Calculated properties

DFT-PBEsol run on rock salt AlN with Be on 8.33% of the cation sites and Zr on 8.33% of the cation sites, stress-free, one quasi-random Al40Be4Zr4N48 cell (remark: the same calculation in r2SCAN+rVV10 missed its lab check) finished: energy relative to the wurtzite phase = 184.5 meV per formula unit
DFT (LDA) run on Na/Al co-doped rocksalt ZnO with 4.17% Na and 4.17% Al on the cation sites, stress-free, one quasi-random Zn44Na2Al2O48 cell (remark: the same calculation in r2SCAN+rVV10 missed its lab check) finished: energy relative to the wurtzite phase = 173.5 meV per formula unit
DFT-r2SCAN run on B3-type ZnO:Ge with cation-site occupancies of 2.08% Ge and 2.08% compensating vacancies, stress-free, one quasi-random Zn46GeO48 cell (remark: not checked against measurements) finished: energy relative to the wurtzite phase = 20.3 meV per formula unit
DFT-r2SCAN run on cubic zinc-blende ZnO with 16.7% of the cations substituted by Na and 16.7% by B, stress-free, one quasi-random Zn32Na8B8O48 cell (remark: not checked against measurements) finished: energy relative to the wurtzite phase = 15.4 meV per formula unit
DFT-PBEsol run on cubic zinc-blende GaN with 16.7% of the cations substituted by Be and 16.7% by Ge, stress-free, one quasi-random Ga32Be8Ge8N48 cell (remark: not checked against measurements) finished: energy relative to the wurtzite phase = -12.7 meV per formula unit
DFT-r2SCAN run on cubic zinc-blende AlN with 4.17% of the cations substituted by In and 4.17% by Gd, stress-free, one quasi-random Al44In2Gd2N48 cell (remark: not checked against measurements) finished: energy relative to the wurtzite phase = 48.3 meV per formula unit
DFT-r2SCAN run on B3-type ZnO:La with cation-site occupancies of 4.17% La and 2.08% compensating vacancies, stress-free, one quasi-random Zn45La2O48 cell (remark: not checked against measurements) finished: energy relative to the wurtzite phase = 16.1 meV per formula unit
DFT (LDA) run on gallium and lanthanum co-doped AlN, hexagonal BN-like polymorph with planarity enforced, 4.17% and 4.17% of cation sites respectively, stress-free, one quasi-random Al44Ga2La2N48 cell (remark: not checked against measurements) finished: energy relative to the wurtzite phase = 235.7 meV per formula unit